First-principles data

r2SCAN+rVV10 predicts that BaTaO2N (P4/mmm) has a bulk modulus of 209 GPa. r2SCAN+rVV10 gives NaSCN (No. 62) a bulk modulus of 19 GPa. r2SCAN+rVV10 predicts that W3MoSe8 (No. 187) has a bulk modulus of 52 GPa. DFT-r2SCAN predicts that YCr2Al20 (Fd-3m) has a bulk modulus of 93 GPa. DFT-r2SCAN predicts that Mg4CdSe5 (No. 36) has a bulk modulus of 50 GPa. DFT-r2SCAN gives Y2AuGe (Amm2) a bulk modulus of 87 GPa. DFT-r2SCAN gives MgAuIn (No. 216) a bulk modulus of 74 GPa. DFT-r2SCAN predicts that Pb2TeS (R-3m) has a bulk modulus of 49 GPa. r2SCAN+rVV10 gives AgIn3P2Se2 (P-4m2) a bulk modulus of 61 GPa. r2SCAN+rVV10 gives LaRhZn (No. 62) a bulk modulus of 92 GPa. r2SCAN+rVV10 predicts that Y2AuTe (No. 63) has a bulk modulus of 75 GPa. r2SCAN+rVV10 gives Sc3As2Se (No. 164) a bulk modulus of 91 GPa. DFT-r2SCAN gives LiCaAlF6 (LiCAF) a bulk modulus of 75 GPa. DFT-r2SCAN predicts that Mn3FeGe2 (No. 72) has a bulk modulus of 93 GPa. DFT-r2SCAN gives MgV2Ga4 (No. 139) a bulk modulus of 100 GPa. r2SCAN+rVV10 gives K3Ag3As2 (No. 166) a bulk modulus of 29 GPa.